formula  symmetry  case  theory  remark  result
cubic ZnTe  F-43m, No. 216  phosphorus substitutional on tellurium (P_Te), q = -1, no scattering by free electrons or holes  HSE06 (partly with r2SCAN force constants) + T-matrix and Boltzmann transport  the same calculation in r2SCAN missed its lab check on dopants that give free carriers; the defect's scattering is probably a little low  lattice thermal conductivity at 300 K (1e17 defects/cm³) 17.9 W/(m K); lattice thermal conductivity at 300 K (1e18 defects/cm³) 17.9 W/(m K); lattice thermal conductivity at 300 K (1e19 defects/cm³) 17.4 W/(m K); lattice thermal conductivity at 300 K (1e20 defects/cm³) 14.2 W/(m K); lattice thermal conductivity at 300 K (1e21 defects/cm³) 6.83 W/(m K)
β-Si3N4  P63/m  P on Si's site next to Ti on Si's site, charge 0, spin 1/2, about C1 symmetry, nucleus: Si with 4 N at 1.67 to 1.74 Å, 2.98 Å from the atom with the most spin  DD-PBE0 on HSE06 geometries  the isotropic part lacks core polarization  isotropic ²⁹Si hyperfine coupling a -21.3 MHz; axial ²⁹Si hyperfine coupling b (A∥ = a + 2b) -1.55 MHz
α-cristobalite SiO2(101) surface with 4.9 single silanol groups per nm²  -  band of the O-H stretch of weakly hydrogen-bonded OH bonded to Si (the lower in wavenumber of 2 such; 2 modes per cell) at the reacting site before the step O-SiMe3* + Si2Cl6 → O-Si(SiCl3)Cl2* + SiMe3Cl (earlier: SiMe3(NMe2) binds at O-H and loses NMe2 as HNMe2; SiCl3 = trichlorosilyl), 1.6 nm² surface cell  rev-vdW-DF2  -  mean length of the stretching bonds 0.981 Å
Ge(111), with one H on each top Ge atom  -  etch step (*Ge)SiHF2 + HF(g) + H2O(g) → *GeH + H2O(g) + SiHF3(g) (HF breaking the last Si-Ge back bond, with H2O as the proton's relay), 1.25 nm² cell  HSE06-D3(BJ)//r2SCAN+rVV10  not checked against measurements; other bonds change too  reaction energy (from the separated reactants to the separated products) -1.04 eV; reaction energy (from the separated reactants to the adsorbed products, before desorption) -1.42 eV; desorption energy of both gaseous products 0.38 eV
aqueous oxidation of the Ge-Si bond of Ge(OH)2-Si on an edge of a ten-atom cage cut from silicon and capped with H, as on a (100) face, with Si elsewhere (a cluster model of SiGe) by H2O2  -  with 3 extra water molecules treated explicitly, 1 mol L⁻¹ etchant, oxidation via a multistep mechanism  PBE0-D3(BJ)/SMD//B3LYP-D4  this method missed its lab check; the change with temperature is unreliable; ωB97M-V's barriers for Ge and SiGe are far above those from measured etch rates  log10 of the Eyring rate per bond in s⁻¹ (80 °C, 1 mol/L of etchant) -0.5
cubic W  Im-3m, No. 229  substitutional S (W site) at the mixed-character 1/2⟨111⟩ dislocation with 71° between line and Burgers vector, Burgers vector b = 1/2⟨111⟩, ξ = ⟨111⟩, glide on (110), linear defect density of 1 per 8.2 Å  DFT (PBEsol)  -  distance from S to its nearest atom (at the core) 2.35 Å; Löwdin charge of S (at the core) 0.13 e; distance of its best site from the core's centre 1.0 Å; excess Voronoi volume of its best site in the clean core -3.1 %
bare GaN(10-10)  -  Co atom (bonded to 7 C, and to Ga of the surface) of intact adsorbed CoCp(CO)2, coverage 1.01 per nm²  HSE06 ΔSCF on r2SCAN+rVV10 geometries  its lab check passed, but had no case like this; its calibration, in a metal, may not carry over; less sure for a transition metal in a compound  core-level Co 2p3/2 binding energy (from the vacuum level of the adsorbate-free surface, calibrated to one measured line) 785.65 eV
gaseous GeHEt  -  name: ethylhydridogermanium  binary-encounter-Bethe (BEB) theory on Hartree-Fock orbitals with an ωB97M-V threshold  this method missed its lab check  peak total electron-impact ionization cross section 10.0 Å²
SiO2 on GaN(1-100)  -  Ga atom (bonded to 1 O at 1.87 Å and 3 N at 1.92 to 2.07 Å; 2.7 Å from the defect's centre; 1.6 Å into the GaN from the interface) at an N vacancy with added 2 H (charge +1; 0.3 Å into the amorphous SiO2 from the interface) in a stack  HSE06 ΔSCF  atoms' shifts narrowly missed their lab check; one small model of the interface; atoms move off their sites; a lower structure may be missing  core-level Ga 2p binding-energy shift (relative to the same atom without the defect) 0.21 eV
clean nickel (111) surface  -  ordered monolayer of the phosphonic acid C8H19O3P (R-PO(OH)2 → RPO3H* + ½ H2, R = octyl), 3.85 molecules/nm², 1 per cell  r2SCAN+rVV10 on rev-vdW-DF2 geometries  not checked against measurements  reaction energy per molecule (from the uncoated surface and the gas, negative if favourable) -2.38 eV; work function of the uncoated surface 5.00 eV
h-BN  P63/mmc  Si on B's site next to a vacancy of B, at the measured lattice, charge -3, spin 1/2, about C1 symmetry, nucleus: N with 2 B at 1.41 to 1.45 Å and 1 Si at 1.71 Å, 1.71 Å from the atom with the most spin  PBEsol on HSE06 geometries  the sign means little, as η is near 1  quadrupole coupling eQVzz/h of ¹⁴N -0.47 MHz
cubic ZnS (F-43m) with In/(In+Zn) = 3.12% (8.0×10²⁰ cm⁻³)  -  neutral dopants arranged periodically, fixed undoped r2SCAN cell, without spin-orbit interaction  LAK on r2SCAN geometries  not checked against measurements  shift of the valence band edge on doping (aligned at the host's cores) 0.005 eV; spectral weight kept by the valence band edge 98 %; share of the valence band edge on In 0.4 %; spin splitting of the valence band edge (minority minus majority) 0.015 eV
β-Ga2O3  -  sodium substitutional on gallium (Na_Ga), 6-fold O-coordinated Ga site, mean distance 2.00 Å, total magnetic moment 1 μB for q = -1 and 0 μB for q = -2  HSE06 + one-dimensional multiphonon theory  the carrier changes its orbital on the way; other routes probably dominate; such values missed their lab check badly, and real capture can be far faster  direct multiphonon capture cross-section at 300 K (electron capture at charge -1) 1e-23 cm²; direct multiphonon capture cross-section at 450 K (electron capture at charge -1) 1.5e-22 cm²; direct multiphonon capture coefficient at 300 K (electron capture at charge -1) 2.3e-16 cm³/s; activation energy of the capture cross-section near 300 K (electron capture at charge -1) 0.17 eV
CH2 adsorbed on the Ru(0001) surface with 2.5 preadsorbed acetylacetonate ligands per nm²  -  1.59 nm² cell, acac: acetylacetonate  rev-vdW-DF2  -  shortest bond from adsorbate C to surface Ru 2.07 Å; shortest bond from adsorbate H to surface Ru 1.88 Å; longest C-H bond length within the adsorbate 1.19 Å
AlSb (F-43m) with Cd on 3.12% of the Al sites (5.4×10²⁰ cm⁻³)  -  periodic array of neutral dopants, at the undoped r2SCAN+rVV10 lattice, no spin-orbit coupling  TASK on r2SCAN geometries  not checked against measurements  shift of the valence band edge on doping (aligned at the host's cores) 0.120 eV; spectral weight kept by the valence band edge 90 %; share of the valence band edge on Cd 2.6 %; shift of the conduction band edge on doping (aligned at the host's cores) 0.048 eV; spectral weight kept by the conduction band edge 98 %; share of the conduction band edge on Cd 0.8 %
monoclinic ZrO2  P21/c  Sc on Zr's site, charge +1, spin 1, about C1 symmetry, nucleus: Sc with 7 O at 2.10 to 2.22 Å, part of the defect, 2.16 Å from the atom with the most spin  HSE06 hybrid DFT  transition-metal guests' couplings missed their lab check; a lower, rearranged state exists  principal ⁴⁵Sc hyperfine value (smallest in size) -10.8 MHz; principal ⁴⁵Sc hyperfine value (middle in size) -12.1 MHz; principal ⁴⁵Sc hyperfine value (largest in size) -12.8 MHz; core-polarization part of the isotropic ⁴⁵Sc hyperfine coupling 1.14 MHz
Si3Ge (P-4m2) with a substitutional Tl concentration of 7.5×10²⁰/cm³ (6.25% of Ge lattice sites)  -  ordered alloy supercell, periodic charge-neutral doping, pristine r2SCAN lattice constants, SOC not included  LAK on r2SCAN geometries  not checked against measurements; the mass is rough, as the band is strongly mixed  band velocity relative to the undoped band's (corrected for the array's band folding, at the Fermi surface) 0.96
aqueous cleavage of the Si-O bond of Si(CH2Cl)(CH3)2-OSiH3 (a cluster model of a silylated oxide or low-k film) by water  -  in pure water, 3 extra waters treated explicitly, associative pathway other than the most favorable one found  LC-ωPBE-D3(BJ)/SMD//B3LYP-D4  this method missed its lab check  Gibbs energy barrier at 25 °C (largest rise from the reactants or any minimum reached first) 138.8 kJ/mol
PbZrO3  Pbam  Fe on Pb's site, on the 4g site with 4 O neighbours at a mean 2.50 Å  HSE06 hybrid DFT  this method missed its lab check on levels  zero phonon line (electron capture at charge +1) 2.32 eV; relaxation energy (electron capture at charge +1) 1.59 eV; mean phonon energy (electron capture at charge +1) 69 meV; lower bound on the Huang Rhys factor (electron capture at charge +1) 23.0; classical barrier to nonradiative capture (electron capture at charge +1) 0.08 eV
the gas-phase protolysis Al(CH3)2Cl + (CH3)2NNH2 → Al(CH3N(CH3)NH)(CH3)Cl + CH4  -  -  ωB97M-V//ωB97X-D3(BJ)  this method missed its lab check on activation energies  activation enthalpy at 298 K (from separated reactants, singlet path) 10.3 kJ/mol
gas-phase reaction V(NtBu)(NMe2)3 → V(NtBu)H(NMe2)2 + MeN=CH2  -  -  ωB97M-V//PBE0-D3(BJ)  not checked against measurements  Gibbs energy of reaction at 700 K and 1 bar 37 kJ/mol
amorphous In-Ga-Zn oxide (In:Ga:Zn = 2:3:1)  -  Ga atom (bonded to 4 O at 1.83 to 1.91 Å), defect-free, quenched sample 8  r2SCAN meta-GGA  such values missed their lab check; a learned potential made the glass; the sign means little, as η is near 1  quadrupole coupling C_Q of ⁷¹Ga 15.9 MHz; field-gradient asymmetry η 0.94
cubic diamond (C)  -  arsenic–hydrogen complex (As_C–H_i), overall spin moment 0 μB when the defect charge is +2, 1 μB when it is +1  HSE06 hybrid DFT  the pair isn't bound at some charges  transition level above valence band (+2/+1) 0.70 eV; transition level below conduction band (+2/+1) 4.60 eV
elementary step H2* → 2H* on Mo(110) with an I precoverage of 6.2 × 10¹⁴ atoms/cm²  -  supercell area of 1.12 nm²  rev-vdW-DF2  not checked against measurements  reaction energy (each species adsorbed separately) -1.02 eV
cubic Cu  Fm-3m, No. 225  (100) cleavage through a layer of substitutional Pd on Cu sites, palladium sheet concentration 3.92/nm², equivalent to 1 in every 4 primitive planar cells, neutral supercell, split at an interlayer distance of 1.79 Å  r2SCAN+rVV10 on r2SCAN geometries  not checked against measurements  relaxed work of separation (both faces together) 4.02 J/m²
non-crystalline In–Ga–Zn oxide with [In]:[Ga]:[Zn] = 1:2:1  -  O atom (neighbours Ga at 1.83 Å (which has 4 O), Zn at 1.97 Å (5 O), In at 2.05 Å (5 O); 3.6 Å from the defect) at an O vacancy (charge 0; the missing O was bonded to 2 Ga and 2 Zn; nearest metals Ga at 1.3 Å, Zn at 1.8 Å, Zn at 2.0 Å, Ga at 2.4 Å and Ga at 3.2 Å)  LAK with a full core hole on r2SCAN geometries  such values missed their lab check; a learned potential made the glass; includes a lasting rearrangement of the glass  shift of the onset of the O K-edge absorption (relative to the same atom without the defect) -0.03 eV; shift of the centroid of the O K-edge absorption (relative to the same atom without the defect) -0.03 eV
ordered Hf0.5Zr0.5O2  Pc, No. 7  gallium–nitrogen complex (Ga_Hf–N_O), polar orthorhombic phase, Hf and Zr in alternate (001) planes, charge +1, spin 1/2, on the O site with 2 Hf and 1 Zr at a mean 2.11 Å, about C1 symmetry, nucleus: O with 2 Zr at 1.97 to 2.04 Å, 2.79 Å from the atom with the most spin  PBEsol on HSE06 geometries  -  isotropic ¹⁷O hyperfine coupling a -5.13 MHz; axial ¹⁷O hyperfine coupling b (A∥ = a + 2b) -4.02 MHz; quadrupole coupling eQVzz/h of ¹⁷O -1.23 MHz; net spin on the atom (in its Voronoi cell) 0.025 electrons
near-interface Si vacancy in a pseudomorphic Si0.5Ge0.5/Si(001) heterostructure  -  2.0 Å deep on the Si side of interface 1, 4 Si bonds at the site  TASK  one site in one model; one charge is only metastable; a nearby site is lower; a lower state of another sort isn't counted; the same calculation in HSE06 missed its lab check  transition level above valence band of Si0.5Ge0.5 (+2/+1) -0.49 eV; transition level above valence band of Si0.5Ge0.5 (+2/0) -0.50 eV; transition level above valence band of Si0.5Ge0.5 (+1/0) -0.50 eV
4H-SiC  -  boron–magnesium complex (B_Si–Mg_Si), 4H polytype, charge -2, spin 1/2, on the quasi-cubic site of Si and the quasi-cubic site of Si, about C1 symmetry, nucleus: Si with 4 C at 1.87 to 1.91 Å, 1.88 Å from the atom with the most spin  r2SCAN on HSE06 geometries  the isotropic part lacks core polarization  isotropic ²⁹Si hyperfine coupling a 28.6 MHz; axial ²⁹Si hyperfine coupling b (A∥ = a + 2b) 0.97 MHz
fluorinated monoclinic HfO2(-111), with 18.3 F per nm², after adding 6.1 HF per nm²  -  one impact of a neutral 50 eV Ar atom, normal incidence, aimed 0.1 Å from the highest Hf atom, on a line passing 1.11 Å from an F 1.6 Å above the top and 1.72 Å from an F 1.2 Å above the top, slab at 0 K  r2SCAN molecular dynamics  not checked against measurements; a longer run might end differently; one trajectory, not a mean  number of the slab's bonds left broken (between the atoms that remain, after relaxing) 5; number of new bonds in the slab (between the atoms that remain, after relaxing) 5
InAlP2 (P-4m2) with a substitutional Si concentration of 3.4×10²⁰/cm³ (3.12% of Al lattice sites)  -  ordered alloy supercell, periodic charge-neutral doping, pristine r2SCAN lattice constants, SOC not included  r2SCAN meta-GGA  not checked against measurements  Fermi level above the conduction band edge (undoped host with as many electrons in rigid bands) 0.182 eV; density of states at the Fermi level (undoped host with as many electrons in rigid bands) 3.5e+21 per eV per cm³
substitutional Al on a Si site at the C54 TiSi2(001)/bcc Ta(110) coincidence interface  -  most stable site, one solute atom per 1.18 nm², matched at 6:15 surface cells, rotated by 10.7°, Ta strained by 1.6% and 0.2%, with a the shortest axis and c the longest  r2SCAN meta-GGA  an idealized interface, with no sites tried inside the Ta  shortest Al-Si distance from the solute 2.53 Å; shortest Al-Ti distance from the solute 2.78 Å; Bader charge of the Al solute 1.10 e; Voronoi volume of the Al solute 15.4 Å³